Calculated properties

| formula | method | remark | result |
|---|---|---|---|
| crystalline Hf3ScN4/a-Al2O3 | r2SCAN | a learned potential made the glass | Φ_m of the separated electrode 2.441 eV; W_sep (unrelaxed) 2.072 J/m2 |
| LaS (100) (Fm-3m) on top of Mg2Sn (111) (Fm-3m) | r2SCAN+rVV10 | - | smallest cross-interface atomic separation 2.54 Å; interface dipole -1.06 eV |